VReO6 (R3, No. 146)
functional: r2SCAN+rVV10
volume: 11.7 Å³/atom

CaAgBr3 (R-3m)
functional: HSE06
calculated E_g: 3.10 eV

Sr4BiBr5 (Immm)
functional: r2SCAN+rVV10
remark: the crystal is unstable
reaction energy for loss of bromine as a solid: 3.54 eV per Br atom

SrTiF6 (Fm-3m, No. 225)
functional: PBE0
magnetic moment per atom: 0.00 Bohr magnetons per atom

CaYMn2O6 (Pmn21, No. 31)
functional: r2SCAN+U
crystallographic density D_x: 5.15 g/cm^3
density of states at the Fermi level: 0.145 per eV per atom

ordered Cd0.5Zn0.5S (I-42d, No. 122)
functional: r2SCAN
magnetic moment per atom: 0.00 Bohr magnetons per atom

GdNi2Be3 (P6/mmm)
functional: r2SCAN
shear modulus G: 60.4 GPa
E-modulus: 156 GPa

KCrO2(AsO4) (P-1, No. 2), without spin polarization
functional: r2SCAN+U
calculated E_g: 2.31 eV

Ba2ZnN2 (I4/mmm, No. 139)
functional: r2SCAN
magnetic moment per atom: 0.00 Bohr magnetons per atom

Gd6IrAg2 (P-62m)
functional: r2SCAN
magnetic moment per atom: 5.39 Bohr magnetons per atom

Th3Co2Ga4Ge3 (Cmmm, No. 65)
functional: r2SCAN
volume: 19.5 Å³/atom

Zr2N2S (P-3m1, No. 164)
functional: diffusion Monte Carlo on cohesion (with LDA's fixed nodes, against r2SCAN)
cohesive energy correction ΔE_coh from diffusion quantum Monte Carlo: 0.12 eV/atom

CuMnI3 (C2221, No. 20)
functional: r2SCAN+rVV10
largest site-resolved magnetic moment: 4.38 Bohr magnetons
saturation magnetization: 0.00 T
energy by which FM order is favored over the best competing order: -34.7 meV per magnetic atom

LiNb3O6 (C2/m)
functional: r2SCAN
magnetic moment per atom: 0.00 Bohr magnetons per atom

Mg2TaB4 (P6/mmm, No. 191)
functional: r2SCAN
crystallographic density D_x: 5.72 g/cm^3
cohesive energy of the solid: 5.52 eV/atom
density of states at the Fermi level: 0.285 per eV per atom

NiPt3S4 (P42/m, No. 84)
functional: r2SCAN
calculated E_g: 0.57 eV

Tl2CoPdF6 (P4/mmm, No. 123)
functional: r2SCAN+U fit to orders
magnon band width W_mag (fit to spin configurations): 414 meV
magnon velocity from energy mapping: 25.7 km/s

Mg2BeTeF4 (I-42d)
functional: PBE
magnetic moment per atom: 0.00 Bohr magnetons per atom

Sr8Fe2As2O7 (R-3m, No. 166)
functional: r2SCAN
volume: 18.0 Å³/atom

ordered K0.5Na0.5AuO2 (P2/m, No. 10)
functional: r2SCAN+rVV10
E_f: -0.91 eV/atom

RuAsP (Pmn21)
functional: r2SCAN
crystallographic density D_x: 7.30 g/cm^3
decomposition energy (negative if stable): 6 meV/atom
cohesive energy of the solid: 4.75 eV/atom
lab value: RuAsP (loellingite, Pnnm): density 7.41 g/cm³ (298 K)

Tl2ZnCl4 (I-42m, No. 121)
functional: an optimally tuned hybrid (PBE-based, with a spin-orbit correction)
calculated energy difference ΔE_g between the smallest direct and fundamental band gaps using the optimally tuned (OT) hybrid: 0.01 eV

Ba2IrTaS6 (P-3m1)
functional: HSE06
calculated smallest direct band-gap energy E_g,dir: 1.81 eV

RbFeBrCl2 (I4/mcm, No. 140)
functional: r2SCAN
E_f: -1.47 eV/atom